DFT results

We ran HSE06 + SOC on NiRuSb2Zr2 (I-42d, No. 122) and found that its intrinsic Seebeck coefficient along the a axis at 600 K is -135 uV/K, its intrinsic Seebeck coefficient along the a axis at 900 K is -132 uV/K, its Seebeck coefficient along c at zero doping and T = 600 K is 188 uV/K and its Seebeck coefficient along c at zero doping and T = 900 K is 102 uV/K.
We ran HSE06 on DyIr3B2 (P6/mmm) and found that its Seebeck coefficient S of the undoped material at 300 K is -6 uV/K, its Seebeck coefficient S of the undoped material at 600 K is -12 uV/K and its Seebeck coefficient S of the undoped material at 900 K is -17 uV/K.
We ran r²SCAN + SOC on FeAsS (P21/c) (remark: The undoped crystal's own electrons and holes change the coefficient by 10 μV/K or more up to 10¹⁸ per cm³ at 600 K and up to 10²⁰ at 900 K, and the second set's often at heavier doping and lower temperature too. Those values, of which some even have their sign reversed, hang on the gap, and on giving electrons and holes the same relaxation time. r2SCAN usually makes a gap too narrow) and found that its Seebeck coefficient S of the undoped material at 600 K is -71 uV/K and its Seebeck coefficient S of the undoped material at 900 K is -126 uV/K.
When Ag2InGaTe4 (I-4) is calculated with r²SCAN + SOC (remark: The undoped crystal's own electrons and holes change the coefficient by 10 μV/K or more up to 10¹⁸ per cm³ at 600 K and up to 10¹⁹ at 900 K, and the second set's often at heavier doping and lower temperature too. Those values hang on the gap, and on giving electrons and holes the same relaxation time. r2SCAN usually makes a gap too narrow. HSE06 gives these bands a gap of 0.93 eV), the Seebeck coefficient S of the undoped material at 300 K is -633 uV/K, the Seebeck coefficient S of the undoped material at 600 K is -319 uV/K and the Seebeck coefficient S of the undoped material at 900 K is -206 uV/K.